First-principles data

Crystal, Symmetry, System, Functional, Remark, Substitution energy [eV]
Zr₄AuGe, P4/mcc, "Bi atom occupying a Ge lattice site, 1 in every 4 substituted", HSE06, doubtful: it includes the strain energy of another functional's geometry, 1.35
K₃TeH, Pm3̄m, "S atom occupying a Te lattice site, 1 in every 8 substituted", PET-OMat-S (machine-learned potential), -, 0.44
BaAg2SiSTe3, P1, "P substituting for S, 1 in 4", HSE06, doubtful: it includes the strain energy of another functional's geometry, 1.95
YZr₂N₃, I4/mmm, "O atom occupying a N lattice site (next to 1 Y and 5 Zr), 1 in every 15 substituted", PBEsol, doubtful, -1.69
luzonite Cu₃AsS₄, -, "Sn atom occupying an As lattice site, 1 in every 4 substituted", HSE06, doubtful: it includes the strain energy of another functional's geometry, -0.52
6R-TaS2, R3m, "Si substituting for S (site 3 of 4), 1 in 16", rVV10, -, 3.77
Ta2NbCN2, P3m1, "W substituting for Nb, 1 in 4", r2SCAN, -, 0.57
chalcopyrite cadmium tin arsenide, I4̄2d, "Co atom occupying a Cd lattice site, 1 in every 8 substituted", N12, doubtful: it includes the strain energy of another functional's geometry, 0.92
plattnerite (lead(IV) oxide), -, "Si atom occupying a Pb lattice site, 1 in every 8 substituted", SCAN, doubtful: it includes the strain energy of another functional's geometry, -4.14
FeAl₆, Cmcm, "Zr atom occupying an Al lattice site (site 2 of 3), 1 in every 24 substituted", r2SCAN, -, -0.32
AgCuZnSnTe₄, I4̄, "Ga atom occupying a Zn lattice site, 1 in every 5 substituted", MS1, doubtful: it includes the strain energy of another functional's geometry, 0.25
TiIr₇, Fm3̄m, "Rh atom occupying an Ir lattice site (next to 10 Ir and 2 Ti), 1 in every 28 substituted", HSE06, -, -0.07
BaSrSn₂Se₄, P2/m, "Bi atom occupying a Sn lattice site (site 1 of 2), 1 in every 8 substituted", PBEsol, -, 0.98
SbAsS₃, Pnma, "Hg atom occupying a Sb lattice site, 1 in every 8 substituted", HSE06+D3(BJ), doubtful: it includes the strain energy of another functional's geometry, 1.19
rock-salt gallium(II) telluride, Fm3̄m, "Si atom occupying a Ga lattice site, 1 in every 27 substituted", PET-MAD-S 1.6 (machine-learned potential), -, 0.93
ordered PtSe₁.₂Te₀.₈, P3m1, "S atom occupying a Se lattice site (site 4 of 6), 1 in every 18 substituted", rVV10, -, -0.03
Sr₃Au₂Rh₂Ge₄, C2/m, "Ag atom occupying a Rh lattice site, 1 in every 6 substituted", PBEsol, -, 1.63
TiAl3-type VPd₃, -, "Mo atom occupying a vanadium lattice site, 1 in every 8 substituted", r2SCAN+D3(BJ)-ATM, doubtful: it includes the strain energy of another functional's geometry, 0.66
Zn5S2SeTe2, Cm, "I substituting for S (site 1 of 2), 1 in 6", r2SCAN+D4+SOC, doubtful: it includes the strain energy of another functional's geometry, 2.42
ZnTiNb₂O₈, P2, "In atom occupying a Zn lattice site, 1 in every 4 substituted", vdW-DF-C09, doubtful: it includes the strain energy of another functional's geometry, 0.89
ScNi₂Al₂, P4/nmm, "Ta atom occupying a Sc lattice site, 1 in every 8 substituted", optB86b-vdW, doubtful: it includes the strain energy of another functional's geometry, 1.62
chalcopyrite magnesium silicon phosphide, -, "Nb atom occupying a Mg lattice site, 1 in every 10 substituted", MACE-MPA-0 (machine-learned potential), -, 1.40
TiNb₄WC₄, P1̄, "Hf atom occupying a Ti lattice site, 1 in every 4 substituted", PBEsol, -, 0.26
Sc₃In₃Ga₂N₈, P2/m, "Mg atom occupying a Ga lattice site (site 2 of 2), 1 in every 4 substituted", r2SCAN, -, -0.82